Simulation summary

crystal  space group  system  method  remark  result
bond-breaking step H2O2* → OOH* + hydrogen adatom on rhodium (111) with a preadsorbed CH2CHCH2 density of 3.0 nm⁻²  -  1.01 nm² surface supercell  harmonic transition-state theory on RPBE//rev-vdW-DF2  may be too fast, as any rise to the separated fragments isn't counted; a reactant or product has no intact minimum; the reactant is unbound in this method, so this means little  log10 of the forward rate constant in s⁻¹ at 200 °C 8.0; log10 of the forward rate constant in s⁻¹ at 300 °C 8.8; log10 of the forward rate constant in s⁻¹ at 400 °C 9.4
amorphous In-Ga oxide (In:Ga = 1:1)  -  O atom (bonded to 1 In and 2 Ga at 1.79 to 2.18 Å), defect-free, quenched sample 5  r2SCAN with semicore states  such values missed their lab check; a learned potential made the glass  C_Q(¹⁷O) 5.10 MHz
α-cristobalite SiO2(101) surface with 4.9 single silanol groups per nm²  -  O atom (in C5H7NiO2; bonded to C and Ni; one of 2 alike) of the adsorbed product of the step O-H* + Ni(acac)2 → O-Ni(acac)* + Hacac, at a coverage of 0.61/nm²  r2SCAN ΔSCF on r2SCAN+rVV10 geometries  not checked against measurements; the product may have lower forms  core-level O 1s binding-energy shift (relative to O bonded to C and Ni in gaseous Ni(acac)2) 0.47 eV; initial-state part of the O 1s shift (relative to O bonded to C and Ni in gaseous Ni(acac)2) 0.77 eV; final-state (screening) part of the O 1s shift (relative to O bonded to C and Ni in gaseous Ni(acac)2) -0.30 eV
zinc-blende GaSb  F-43m  Ga on Sb's site, net spin 1 μB at charge -1 and 0 μB at charge -2  hybrid DFT (HSE06)  depends on the cell's size  (-1/-2) charge transition level above the VBM 0.24 eV; (-1/-2) charge transition level below the CBM 0.53 eV
disilicon dinitride oxide  Cmc2_1, No. 36  N_O-V_O complex, energetically preferred configuration in each charge state  DFT (r2SCAN)  not checked against measurements  relaxation volume at charge +1, Fermi level at the top of the valence band 8.1 Å3; V_rel (q = +1, E_F = CBM) 18.7 Å3; ∂E^f/∂ε_biax, (001) plane, tensile ε > 0, q = +1, E_F = VBM -134 meV/%; dE_f/dε (uniaxial stress ∥ [100], tensile ε > 0, q = +1, E_F = E_VBM) -34 meV/%
isolated Cl adatom on Al(100)  -  -  RPBE  the same calculation in r2SCAN+rVV10 missed its lab check on barriers  E_a for hopping along the fast-diffusion direction 0.031 eV
amorphous InGaZnO_x (In/Ga/Zn molar ratio 2/3/1)  -  O atom (bonded to 2 In and 2 Ga; 3.27 Å from the defect) at an O vacancy (charge 0; the missing O was bonded to 2 In and 2 Ga; nearest metals Ga at 1.6 Å, In at 1.8 Å, In at 2.5 Å, Ga at 2.8 Å and Zn at 2.9 Å)  DFT (r2SCAN)  such values missed their lab check; a learned potential made the glass  C_Q(¹⁷O) 3.09 MHz; EFG tensor asymmetry 0.47
cubic SrTiO3 (Pm-3m) with Y on 6.25% of the Sr sites (1.0×10²¹ cm⁻³)  -  periodic array of neutral dopants, at the undoped r2SCAN lattice, no spin-orbit coupling  LAK on r2SCAN geometries  not checked against measurements; forms that distort the whole host were lower  Fermi energy E_F above the conduction-band minimum (CBM) 0.150 eV
molybdenum  Im-3m, No. 229  defect pair of chlorine and off-center fluorine, each replacing one molybdenum atom,, separated by 2.53 Å, their lattice sites by 3.15 Å, no host atom adjacent to both, 4 Mo around F, 108-site supercell  RPBE on rescaled r2SCAN geometries  the same calculation in r2SCAN missed its lab check on indium's pairs in Cu and Ag; may include binding to the vacancy beside F; the interaction reaches far, so further shells and periodic images may matter  pair binding energy (positive when binding is favorable) 1.020 eV
reaction ScCp3(g) + SiH3CH3(g) → ScSi(s) + 43/14 CpH(g) + 9/14 CH4(g)  -  -  ωB97M(2) with measured sublimation enthalpies and rev-vdW-DF2's formation energy of the solid  the same calculation in ωB97M-V missed its lab check  enthalpy of reaction at 298 K 1.81 eV
gaseous HfBr(NMe2)2  -  name: bromobis(dimethylamido)hafnium  binary-encounter-Bethe (BEB) theory on G0W0 levels//ωB97X-D3(BJ)  not checked against measurements  total electron-impact ionization cross section Q_ion(50 eV) 26.1 Å²; total electron-impact ionization cross section Q_ion(70 eV) 27.0 Å²; total electron-impact ionization cross section Q_ion(100 eV) 25.8 Å²; total electron-impact ionization cross section Q_ion(200 eV) 20.0 Å²; total electron-impact ionization cross section Q_ion(500 eV) 11.6 Å²; total electron-impact ionization cross section Q_ion(1000 eV) 6.97 Å²
β-phase Si3N4 (0001) surface functionalized with fluorine at 6.0 atoms/nm² and NH at 6.0 groups/nm²  -  etch step (*N)2SiF2 + HCl(g) → (*N)SiClF2 + *NH (HCl breaking the Si-N back bond; once the site has reacted with 1 HF; the site also has a dative bond to *NH2), 1.50 nm² supercell  RPBE//r2SCAN+rVV10  r2SCAN+rVV10 missed its lab check on barriers  E_act (adsorbed reactants → TS) 2.90 eV; transition state energy E_TS referenced to the free reactants 2.87 eV